Computed values

1. HfAg2In (Fm-3m): DFT-LDA (remark: without LO-TO splitting) maximum zone-center phonon frequency (no LO-TO splitting) 143 cm^-1
2. trigonal CSi2 (No. 156): DFT (PBEsol) (remark: without LO-TO splitting) maximum zone-center phonon frequency (no LO-TO splitting) 776 cm^-1
3. trigonal TiWN (No. 156): DFT (PBEsol) (remark: without LO-TO splitting) maximum zone-center phonon frequency (no LO-TO splitting) 612 cm^-1
4. tetragonal ordered AgIn0.5Ga0.5 (No. 123): SevenNet-0 (machine-learned potential) (remark: doubtful: it relaxed to a cell whose proportions differ from the given one's by over 8%; without LO-TO splitting) maximum zone-center phonon frequency (no LO-TO splitting) 119 cm^-1